Formula, Symmetry, Functional, Bulk modulus [GPa]
intermetallic ZrNiPt, Cmcm, r2SCAN meta-GGA, 197
Zr4GaC3 (zirconium gallium carbide), P63/mmc, r2SCAN meta-GGA, 168
La2Sc2Si2N, I4/mmm, r2SCAN meta-GGA, 84
intermetallic Au3Zn8, C2/m, r2SCAN meta-GGA, 119
Y2Mo2Ge2C, C2/m, r2SCAN meta-GGA, 137
Mg5In6Bi, Immm, r2SCAN meta-GGA, 46
intermetallic VRh2Pt4, C2/m, r2SCAN meta-GGA, 258
Mn4SiO4(TeO3)Cl2, P21/m, r²SCAN+U+rVV10, 68